{"formula": "α-Al2O3", "sg": "R-3c", "case": "Zr on Al's site, charge 0, spin 1/2, about C1 symmetry, nucleus: Al with 6 O at 1.80 to 2.00 Å, 3.25 Å from the atom with the most spin", "xc": "PBEsol on HSE06 geometries", "remark": "the isotropic part lacks core polarization", "²⁷Al isotropic hyperfine coupling constant [MHz]": 18.2, "²⁷Al anisotropic hyperfine constant b (A∥ = a + 2b) [MHz]": 0.85}
{"formula": "aluminum nitride", "case": "O–vacancy complex (O_N–V_Al), charge +1, spin 3/2, about Cs symmetry, nucleus: Al with 4 N at 1.87 to 1.89 Å, 1.89 Å from the atom with the most spin", "xc": "PBEsol on HSE06 geometries", "remark": "a state with opposed spins is lower; the ground state is unsure; the isotropic part lacks core polarization", "²⁷Al isotropic hyperfine coupling constant [MHz]": -8.28, "²⁷Al anisotropic hyperfine constant b (A∥ = a + 2b) [MHz]": 0.32}